{"formula": "MgZnO2", "sg": "Pmc21, No. 26", "case": "P substituting for O (P_O), ordered alloy structure, 2a position with a local environment of 2 Mg and 2 Zn, site–neighbour distances averaging 1.98 Å", "xc": "DD-RSH-CAM", "d_NN(P–O) at q = +1 [Å]": 1.77, "off-center distance of the P dopant, charge state +1 [Å]": 0.54, "d_NN(P–Zn) at q = 0 [Å]": 2.27, "off-center distance of the P dopant, charge state 0 [Å]": 0.09, "d_NN(P–Zn) at q = -1 [Å]": 2.23, "off-center distance of the P dopant, charge state -1 [Å]": 0.02}
{"formula": "a-In-Zn-O (cation ratio In:Zn = 1:3)", "case": "O atom (bonded to 1 In and 3 Zn; 3.18 Å from the defect) at an O vacancy holding one H (charge -1; as H on metal; the missing O was bonded to 1 In and 3 Zn; nearest metals Zn at 1.9 Å, Zn at 2.0 Å, Zn at 2.1 Å, In at 2.2 Å and Zn at 3.1 Å)", "xc": "LAK on r2SCAN geometries", "remark": "such values missed their lab check; a learned potential made the glass; it may ionize in a larger cell; metals trap two of the electrons, and in HSE06 such forms are almost never as stable as charge +1; the sign means little, as η is near 1", "NQCC C_Q for ¹⁷O [MHz]": 0.94}
{"formula": "the gas-phase ligand exchange Ti(CH3)Cl3 + Zn(C2H5)2 → Ti(C2H5)(CH3)Cl2 + Zn(C2H5)Cl", "xc": "transition-state theory with Eckart tunneling on PBE0-D3(BJ)//ωB97X-D3(BJ)", "remark": "not checked against measurements; part of the path wasn't followed, so the barrier may be higher; overstated, as the saddle lies below the reactants", "log10 of the high-pressure-limit rate constant (cm³ molecule⁻¹ s⁻¹) at 100 °C": -16.5, "log10 of the high-pressure-limit rate constant (cm³ molecule⁻¹ s⁻¹) at 200 °C": -16.4, "log10 of the high-pressure-limit rate constant (cm³ molecule⁻¹ s⁻¹) at 300 °C": -16.4, "log10 of the high-pressure-limit rate constant (cm³ molecule⁻¹ s⁻¹) at 400 °C": -16.3}
{"formula": "TaN", "sg": "P-62m", "case": "Mn on Ta's site, the lowest of the inequivalent sites", "xc": "PBEsol on r2SCAN geometries", "remark": "not checked against measurements; may not be converged with the cell's size", "heat of solution of manganese (references: bulk Mn and bulk Ta) [eV]": 2.05}
{"formula": "Si3N4/Si(001) interface", "case": "Si atom (bonded to 1 H at 1.48 Å, 2 N at 1.73 to 1.75 Å and 1 Si at 2.41 Å; bonded to the added H; 0.2 Å into the amorphous Si3N4 from the interface) at interstitial H (charge -1; 0.8 Å into the Si from the interface) in a stack", "xc": "HSE06", "remark": "one small model of the interface", "ground-state intrinsic atomic orbital (IAO) charge on the silicon atom [e]": 0.89}
{"formula": "wurtzite zinc oxide", "sg": "P63mc, No. 186", "case": "Pt substituting for Zn (Pt_Zn), overall spin moment 0 μB when the defect charge is 0, 1 μB when it is -1, metastable arrangement when it is 0", "xc": "HISS", "remark": "such values missed their lab check", "reorganisation energy λ for q = 0, starting at the q = -1 equilibrium geometry [eV]": 0.96, "Huang–Rhys factor S for relaxation in charge state 0 from the geometry of charge state -1": 31, "energy of the effective phonon mode at charge 0, 1D configuration coordinate for the 0/-1 transition [meV]": 27, "reorganisation energy λ for q = -1, starting at the q = 0 equilibrium geometry [eV]": 1.09, "Huang–Rhys factor S for relaxation in charge state -1 from the geometry of charge state 0": 37, "energy of the effective phonon mode at charge -1, 1D configuration coordinate for the 0/-1 transition [meV]": 26}
{"formula": "bare Ir(111)", "case": "band of the symmetric Si-C stretch of CH3 bonded to Si (one mode per cell) at the reacting site before the step Cl* + SiMe3* → SiMe3Cl (earlier: SiMe3Cl dissociates at its bond to Cl), 1.0 nm² cell", "xc": "r2SCAN+rVV10", "remark": "such values missed their lab check in r2SCAN+rVV10", "vibrational frequency in the harmonic approximation [cm^-1]": 618, "harmonic frequency with H replaced by D [cm^-1]": 554}
{"formula": "gas-phase reaction Hf(CH3)2Cp2 + SiH3OSiOSiH3 → Hf(Si(CH3)(OSiH3)2)(CH3)Cp2", "case": "second reactant: a molecular model of a twofold Si, which is a silylene; surface modeled: silica", "xc": "transition-state theory with Eckart tunneling on PBE0-D3(BJ)//ωB97X-D3(BJ)", "remark": "not checked against measurements; overstated, as the saddle lies below the reactants", "log10 of the high-pressure-limit rate constant (cm³ molecule⁻¹ s⁻¹) at 100 °C": -13.8, "log10 of the high-pressure-limit rate constant (cm³ molecule⁻¹ s⁻¹) at 200 °C": -14.4, "log10 of the high-pressure-limit rate constant (cm³ molecule⁻¹ s⁻¹) at 300 °C": -14.7, "log10 of the high-pressure-limit rate constant (cm³ molecule⁻¹ s⁻¹) at 400 °C": -15.0}
{"formula": "beta-gallium(III) oxide", "sg": "C2/m, No. 12", "case": "P substituting for O (P_O), threefold-coordinated O site (two tetrahedral Ga neighbors), -1 charge state, P relaxed off-site", "xc": "PBEsol (partly with r2SCAN force constants) + T-matrix", "remark": "not checked against measurements; the defect's scattering is probably a little low; a charged defect's resonance can depend on the cell's size", "lowest-lying phonon scattering resonance frequency, phase-shift derived, sharp or broad [THz]": 2.7}
{"formula": "Ir(PF3)* → Ir* + PF3* on the Si-terminated IrSi(011) surface (b < a < c setting) with 16.5 Si nm⁻² preadsorbed", "case": "in-plane cell area 1.57 nm²", "xc": "RPBE//rev-vdW-DF2", "remark": "the surface itself rearranges; only an estimate, as no saddle converged; it binds differently on the clean surface", "transition-state energy relative to that on the clean surface, both referenced to the gas phase [eV]": -2.36}
{"formula": "NO adsorbed on Si-terminated HfSi(210) (axes b < c < a)", "xc": "RPBE//rev-vdW-DF2", "remark": "the same calculation in rev-vdW-DF2 missed its lab check", "adsorption energy, with more negative values meaning stronger binding [eV]": -2.52, "energy of formation from NH3(g), H2O(g) and H2(g) [eV]": 1.57}
{"formula": "Ge4SeS3", "sg": "P-1, No. 2", "case": "Si substituting for Se (Si_Se), chemically ordered alloy, elemental reservoirs (Δμ_i = 0 for all species)", "xc": "r2SCAN+rVV10 with HSE06 band edges", "remark": "not checked against measurements", "midgap formation energy [eV]": 2.24, "equilibrium charge state for a mid-gap Fermi level [e]": -2}
{"formula": "Zr at the Cu(001)/TiN(001) coincidence interface", "case": "one impurity atom per 0.83 nm², near-coincidence match of 13:9 surface cells, in-plane rotation 33.7°, misfit accommodated by straining TiN 1.5% and 1.5%", "xc": "r²SCAN", "remark": "not checked against measurements; an idealized interface, with no sites tried inside the TiN", "E_seg^FS, solute from a bulk substitutional site in Cu to the TiN fracture surface (negative = binding) [eV]": 2.03}
{"formula": "gaseous PdCp(OH)", "case": "name: (cyclopentadienyl)(hydroxo)palladium", "xc": "binary-encounter-Bethe (BEB) theory on G0W0 levels//ωB97X-D3(BJ)", "remark": "not checked against measurements; a ground state's spin is unsure", "ionization rate constant K_iz for Maxwellian electrons at T_e = 2 eV [m³/s]": 8.7e-16, "ionization rate constant K_iz for Maxwellian electrons at T_e = 3 eV [m³/s]": 5.7e-15, "ionization rate constant K_iz for Maxwellian electrons at T_e = 5 eV [m³/s]": 3.2e-14, "ionization rate constant K_iz for Maxwellian electrons at T_e = 10 eV [m³/s]": 1.5e-13}
{"formula": "amorphous In-Ga oxide (In:Ga = 1:5)", "case": "O atom (bonded to 3 Ga; 3.43 Å from the defect) at an O vacancy with one H 4.1 Å away (charge +1; as H on metal; the missing O was bonded to 3 Ga; the metals nearest to the vacant site are Ga at 2.2 Å, Ga at 2.6 Å, Ga at 2.9 Å, Ga at 3.1 Å and Ga at 3.1 Å)", "xc": "HSE06 on r2SCAN geometries", "remark": "such values missed their lab check; a learned potential made the glass", "NQCC C_Q for ¹⁷O [MHz]": 5.58}
{"formula": "diamond cubic silicon", "case": "Se-Zn pair (Se_Si–Zn_Si), spin state with total moment 1 μB for defect charge +1 and 0 μB for defect charge 0", "xc": "DD-r2SCAN + one-dimensional multiphonon theory with HSE06 coupling", "remark": "from an extrapolated curve; such values missed their lab check badly, and real capture can be far faster", "hole trapping cross-section at 300 K, direct multiphonon mechanism, trap charge 0 before capture [cm²]": 1.9e-14}
{"formula": "Cu on Si's site near the interface of pseudomorphic Si0.75Ge0.25 on Si(001)", "case": "2.0 Å into the Si0.75Ge0.25 from interface 1, site bonded to 4 Si", "xc": "TASK", "remark": "one site in one model", "Fermi level position above the Si0.75Ge0.25 VBM where the stable charge state changes between 0 and -1 [eV]": 0.07, "Fermi level position above the Si0.75Ge0.25 VBM where the stable charge state changes between -1 and -2 [eV]": 0.62}
{"formula": "H2O* on Mo(110) at an acac precoverage of 2.3 nm⁻²", "case": "1.75 nm² cell, acac: acetylacetonate", "xc": "rev-vdW-DF2", "remark": "this method missed its lab check on clean surfaces; the layer has a lower arrangement that the search missed; the clean surface's cell may differ in width", "change in E_ads with respect to the pristine surface (positive = less strongly bound) [eV]": -0.13}
{"formula": "reactant complex of the gas-phase oxidative addition CuCp + H2O → CuHCp(OH)", "case": "multiplicity: singlet", "xc": "ωB97X-D3(BJ)", "distance between the O and H atoms whose bond is broken in the reaction [Å]": 0.97, "O-H MBO (bond broken on reaction)": 0.96, "Cu–O distance (bond formed in the reaction) [Å]": 2.03, "bond order (Mayer) of the Cu–O bond formed on going from reactants to products": 0.36, "Cu–H distance (bond formed in the reaction) [Å]": 2.54, "bond order (Mayer) of the Cu–H bond formed on going from reactants to products": 0.00}
{"formula": "α-quartz silica", "case": "N-Na pair (N_O–Na_i), charge -1, spin 1/2, about C1 symmetry, nucleus: Na with 3 O at 2.25 to 2.27 Å and 1 N at 2.28 Å, part of the defect, 2.8 Å from the atom with the most spin", "xc": "HSE06", "remark": "this charge is never the stable one; the isotropic part lacks core polarization", "²³Na HFC principal value A_i (smallest in magnitude) [MHz]": 95.3, "A(²³Na) principal component of intermediate magnitude [MHz]": 95.4, "²³Na HFC principal value A_i (largest in magnitude) [MHz]": 119}
{"formula": "zincblende gallium arsenide", "case": "W interstitial (W_i), charge +1, spin 1/2, about C3v symmetry, nucleus: Ga with 4 As at 2.44 to 2.46 Å, 4.73 Å from the atom with the most spin, mean of 3 alike", "xc": "r2SCAN on HSE06 geometries", "remark": "the isotropic part lacks core polarization; in a test radical the isotropic part was over 25% off the all-electron value", "isotropic hyperfine parameter a(⁶⁹Ga) [MHz]": 18.0, "axial hyperfine coupling constant b of ⁶⁹Ga (with A∥ = a + 2b) [MHz]": 1.52}
{"formula": "hydroxylated α-Al2O3(0001), with 15.3 bridging OH per nm²", "case": "band of the antisymmetric Al-O stretch of O bonded to three Al (one mode per cell) at the reacting site after the step O-SiMe3* + AlMe3 → O-AlMe2* + SiMe4 (earlier: SiMe3(NMe2) binds at O-H and loses NMe2 as HNMe2), 1.4 nm² cell", "xc": "rev-vdW-DF2", "remark": "such values missed their lab check in r2SCAN+rVV10; the product may have lower forms", "vibrational frequency in the harmonic approximation [cm^-1]": 758}
{"formula": "interstitial Bi in amorphous Mo2C", "case": "largest interstitial voids as initial sites, relaxed, arithmetic mean over sites", "xc": "r²SCAN", "remark": "not checked against measurements; a learned potential made the glass", "solution energy relative to bulk Bi [eV]": 3.41}
{"formula": "reaction Ru(C2H5)Cp(CO)2* → Ru(C2H5)(CO)2* + (Cp)* on Ru(10-15) precovered with 4.1 C2H5 per nm²", "case": "in-plane cell area 1.69 nm²", "xc": "RPBE//rev-vdW-DF2", "remark": "the barrier may be far too high, as the path may not begin at the reactant's lowest pose; the saddle has no imaginary mode on a rigid slab; any barrier to entering the layer is left out; DFT didn't follow the whole path", "E_TS − E(gas-phase reactant) [eV]": 2.51}